K2Na2HgAs2 in R-3m, No. 166 / TM / effective mass of electrons 0.23 m_e
AlGa4NP4 in P1 / GGA-PBEsol (remark: doubtful) / effective mass of electrons 0.34 m_e
ScAlTa2O8 in P1, No. 1 / GGA-PBEsol (remark: doubtful) / effective mass of electrons 2.57 m_e
Mg5Se4Te in I-4m2 / MS0 / effective mass of electrons 0.24 m_e
LuScTaNbO8 in P2 / r²SCAN (remark: doubtful) / effective mass of electrons 2.35 m_e
In3Ga3SeTe5 in Cm, No. 8 / r2SCAN+D3(BJ) / effective mass of electrons 0.21 m_e
Pb5S3Te2 in R-3m, No. 166 / rSCAN (remark: doubtful) / effective mass of electrons 0.18 m_e
BaCaZnAs2 in Cmc21, No. 36 / GGA-PBEsol / effective mass of electrons 0.28 m_e
Y2Sc6AlGaN10 in C2, No. 5 / GGA-PBEsol (remark: doubtful: the gap is so narrow that the bands may be inverted) / effective mass of electrons 0.26 m_e
BeZnSn2As4 in I-4, No. 82 / DFT-LDA (remark: doubtful: the gap is so narrow that the bands may be inverted) / effective mass of electrons 0.02 m_e
In2AlPSbAs in Pm, No. 6 / r²SCAN / effective mass of electrons 0.05 m_e
Ca4Bi3SbO14 in C2/m, No. 12 / GGA-PBEsol / effective mass of electrons 0.29 m_e